Computed values

When Ba5Al (space group C2/m) is calculated with r²SCAN, the average volume per atom is 56 Å^3/atom.

When Hf3Co2Ir (space group P4/mmm, No. 123) is calculated with r²SCAN, the DOS(EF) (with SOC) is 0.53 per eV per atom and the atomization energy per atom with SOC is 6.24 eV per atom.

We ran r²SCAN on ScRuSn (space group Cmcm) and found that its 450 nm reflectance is 51 %, its 550 nm reflectance is 51 %, its 633 nm reflectance is 50 % and its 650 nm reflectance is 50 %.

We ran r²SCAN on Cu5Au4Zn (space group C2/m, No. 12) and found that its C11 is 214 GPa, its C12 is 137 GPa, its C13 is 111 GPa, its C22 is 192 GPa, its C23 is 135 GPa and its C33 is 213 GPa.

We ran r²SCAN+rVV10 on C15H11NS (space group Cmc2_1, No. 36) and found that its splitting of the top two valence bands is 0.36 eV.

We ran r²SCAN on BaC2O4 (space group P-1) and found that its average QTAIM charge of Ba is 1.71 e, its average QTAIM charge of C is 1.74 e and its average QTAIM charge of O is -1.30 e.

We ran r²SCAN on Y3IrO7 (space group Cmcm, No. 63) and found that its C11 is 270 GPa, its C12 is 112 GPa, its C13 is 114 GPa, its C22 is 305 GPa, its C23 is 125 GPa and its C33 is 322 GPa.

When BiMnVO5 (space group P-1, No. 2) is calculated with r²SCAN+U, the bulk modulus K is 59 GPa.

When Am5Tc2O12 (space group C2/m) is calculated with r²SCAN, the formation enthalpy is -2.8 eV per atom.

When ordered BaIn1.5Ga2Al0.5 (space group P-4m2, No. 115) is calculated with r²SCAN, the lightness (L*) is 82, the redness (a*) is 0.00, the b* is -3 and the CIELAB chroma C* is 3.

When Rb2H7P3O9 (space group P-1) is calculated with r²SCAN, the electron effective mass m* is 2.20 mₑ.

We ran r²SCAN on Y6Cu5Ag (space group Cmmm, No. 65) and found that its real part of the dielectric function at 633 nm is -3.2 and its imaginary part of the dielectric function at 633 nm is 5.7.

We ran r²SCAN on Sr2PtAlO6 (space group P-1, No. 2) and found that its Im ε_inter at ħω = 0.5 eV is 1.0, its Im ε_inter at ħω = 0.75 eV is 0.40, its Im ε_inter at ħω = 1 eV is 0.19, its Im ε_inter at ħω = 1.25 eV is 0.17, its Im ε_inter at ħω = 1.5 eV is 0.11 and its Im ε_inter at ħω = 2 eV is 0.52.

When LaPdF7 (space group P2_1/c, No. 14) is calculated with r²SCAN, the C46 is -17.8 GPa.

We ran r²SCAN on Zr2AuAl (space group P4/mmm, No. 123) and found that its average QTAIM charge of Zr is 1.05 e, its average QTAIM charge of Au is -1.30 e and its average QTAIM charge of Al is -0.81 e.

We ran r²SCAN+rVV10 on Cs2CeSm2S6 (space group C2/m) and found that its splitting of the top two valence bands is 0.00 eV.